Computed values

SiH4 adsorbed on bare amorphous InGaZnO4, coverage 0.86 per nm², intact by r2SCAN+rVV10 (remark: one small patch, and a learned potential made the glass; at best metastable, as a reacted form is lower in r2SCAN+rVV10) -> net charge of the adsorbed species by Bader partitioning 0.09 e, adsorption-induced vacuum level shift -0.46 eV
a-SiO2 with an OH site density of 4.1 sites/nm², reaction O-H* + InCp → O-In* + CpH (InCp = (cyclopentadienyl)indium), 1.45 nm² supercell by HSE06-D3(BJ)//r2SCAN+rVV10 (remark: r2SCAN+rVV10 missed its lab check on barriers; one patch of a glass that a learned potential made; the slab has a lower form) -> saddle-point energy relative to the isolated reactants -0.05 eV
one Cu atom adsorbed on two Pd monolayers grown pseudomorphically on Ru(0001) by RPBE (remark: not checked against measurements; the added element's arrangement is assumed) -> minimum activation energy for surface diffusion by hopping 0.090 eV
the gas-phase reaction BiH2Me → BiH + CH4 by r2SCAN-D4//PBE0-D3(BJ) (remark: not checked against measurements; the products need a change of spin) -> ΔH‡ (298 K), one step 144.7 kJ mol⁻¹
NaCl-type GaN with magnesium substituting for 4.17% of the cations and oxygen for 4.17% of the anions, 0 GPa, Ga46Mg2N46O2 quasirandom supercell, single configuration by r2SCAN+rVV10 (remark: not checked against measurements) -> lattice constant a 4.213 Å
cubic carborundum (SiC) [F-43m], Si-site As at the (111) ESF, q = +1 by r²SCAN (remark: not checked against measurements) -> dopant segregation energy at the site closest to the fault plane, taken from the side of the polar fault with the lower dopant energy, negative values meaning segregation is favored 0.168 eV, dopant segregation energy at the most favorable site near the fault, taken from the side of the polar fault with the lower dopant energy, negative values meaning segregation is favored 0.036 eV
baddeleyite-type hafnium(IV) oxide, defect pair of an O monovacancy and Hf-site Sn, charge -1, spin 1/2, on the O site with 3 Hf at a mean 2.08 Å, about C1 symmetry, nucleus: O with 3 Hf at 2.09 to 2.14 Å and 1 Sn at 2.44 Å, 2.44 Å from the atom with the most spin by HSE06 -> ¹⁷O A-tensor eigenvalue of smallest magnitude -56.5 MHz, oxygen-17 hyperfine interaction tensor eigenvalue with the middle absolute value -56.7 MHz, ¹⁷O HFC principal value Aii (greatest in magnitude) -76.5 MHz, core-polarization contribution to the ¹⁷O isotropic hyperfine coupling constant 4.42 MHz
ring opening of cyclic C6* to a C6* chain on the Mo(110) surface, chain-C6: a chain of bare carbon atoms, ring-C6: a ring of bare carbon atoms by optB88-vdW//rev-vdW-DF2 (remark: not checked against measurements) -> reaction energy relative to isolated adsorbed species, without coadsorbate interactions -1.20 eV
4H-SiC (P63mc) with P on 2.08% of the Si sites (1.0×10²¹ cm⁻³), periodic array of neutral dopants, site beside 4 C (quasi-cubic), at the undoped r2SCAN lattice, site symmetry 3m, no spin-orbit coupling by r²SCAN (remark: not checked against measurements; another form is close in energy, and other methods may prefer it) -> EF − E_CBM 0.328 eV
Si(100)-p(2×2) (bare surface, buckled dimers), Ge2H6 adsorbed, 1.18 nm² supercell by transition-state theory on r2SCAN+rVV10 -> Arrhenius E_des for intact molecular desorption at 250 °C 0.62 eV, log₁₀ of the Arrhenius prefactor for desorption of the intact molecule, in s⁻¹, at 250 °C 16.1, log10[k_des,mol (s⁻¹)] at 150 °C 8.6, log10[k_des,mol (s⁻¹)] at 250 °C 10.1, log10[k_des,mol (s⁻¹)] at 350 °C 11.0, log10[k_des,mol (s⁻¹)] at 450 °C 11.7
the gas-phase silylation TiI4 + SiHCl3 → Ti(SiCl3)I3 + HI by transition-state theory with Eckart tunneling on ωB97M-V//ωB97X-D3(BJ) (remark: not checked against measurements) -> log10 of the reaction efficiency k/k_coll at 100 °C in the high-pressure limit -31.4, log10 of the reaction efficiency k/k_coll at 200 °C in the high-pressure limit -25.8, log10 of the reaction efficiency k/k_coll at 300 °C in the high-pressure limit -22.1, log10 of the reaction efficiency k/k_coll at 400 °C in the high-pressure limit -19.5
Ti in place of Al at the 180° domain wall on (21-30) in wurtzite AlN, an IDB* with a kink every 2½ cells, whose step moves those kinks, charge +1, one defect per 82 Å² of wall by PBEsol on r2SCAN+rVV10 geometries (remark: not checked against measurements) -> barrier to domain-wall motion in the defect-free reference, same wall area 0.940 eV